Simulation summary

orthorhombic ordered Ga0.25In0.75As (space group Pmn21) by r2SCAN => lowest optical phonon at the zone centre (negative if imaginary) 43.44 cm⁻¹